A sheet of Ta3CrSe8 was studied in r2SCAN meta-GGA, where its work function equals 4.80 eV.

A free-standing 2D crystal of WNbTe4 was studied in r2SCAN meta-GGA, where its work function equals 5.04 eV.

Within DFT-LDA, a free-standing 2D crystal of tantalum disulfide is found to have a work function of 5.30 eV.

Within DFT (PBE), a free-standing 2D crystal of SnTiSe4 is found to have a work function of 5.72 eV.

A sheet of TiSSe was studied in DFT-LDA, where its work function equals 5.67 eV.

A sheet of TaSSe (on the lattice of MoSSe) was studied in MS2 (remark: doubtful), where its work function equals 5.45 eV.

A free-standing 2D crystal of vanadium disulfide (constrained to the WS2 lattice) was studied in DFT-LDA (remark: doubtful), where its work function equals 6.25 eV.

Within rev-vdW-DF2, a free-standing 2D crystal of titanium diselenide is found to have a work function of 5.47 eV.

A free-standing 2D crystal of TiHfSe2Te2 (constrained to the HfZrSe2Te2 lattice) was studied in DFT (PBE), where its work function equals 4.95 eV.

Within DFT (PBE), a free-standing 2D crystal of Ge2S2TeSe (both in-plane lattice constants changed by -0.8%) (remark: doubtful) is found to have a work function of 4.87 eV.

Within r2SCAN meta-GGA, a free-standing 2D crystal of Mn2SbPSe6 (remark: doubtful) is found to have a work function of 5.28 eV.

A free-standing 2D crystal of AsNbTe4 was studied in DFT (PBE) (remark: doubtful), where its work function equals 4.61 eV.

Within DFT (PBEsol), a free-standing 2D crystal of VHfS4 (constrained to the HfVSe4 lattice) is found to have a work function of 5.97 eV.

A sheet of HfTaSe4 (-3% biaxial strain in its plane) was studied in DFT (PBE), where its work function equals 4.76 eV.

A sheet of ReMoTe4 was studied in DFT (PBE), where its work function equals 4.36 eV.

Within DFT (PBE), a free-standing 2D crystal of WReS3Se (remark: doubtful) is found to have a work function of 4.45 eV.

Within DFT-LDA, a sheet of Bi3Se4 is found to have a work function of 4.78 eV.

A free-standing 2D crystal of ordered FeS0.5Te0.5 was studied in BLYP (remark: doubtful), where its work function equals 4.06 eV.

Within DFT (PBE), a free-standing 2D crystal of SnHfSe2S2 (remark: doubtful) is found to have a work function of 6.01 eV.

A free-standing 2D crystal of niobium disulfide (constrained to the NbSe2 lattice) was studied in WC, where its work function equals 6.24 eV.

Within DFT (PBE), a free-standing 2D crystal of HfSeTe is found to have a work function of 4.71 eV.

Within DFT (PBE), a free-standing 2D crystal of TiPbSe3 (remark: doubtful) is found to have a work function of 5.67 eV.

Within HSEsol, a free-standing 2D crystal of TaCrSe4 (remark: doubtful: this k-mesh is coarse for a metal) is found to have a work function of 5.58 eV.

A free-standing 2D crystal of WTaS3Se (uniaxial strain of +1% in the sheet plane, transverse to the shortest primitive vector) was studied in RPBE (remark: doubtful), where its work function equals 5.48 eV.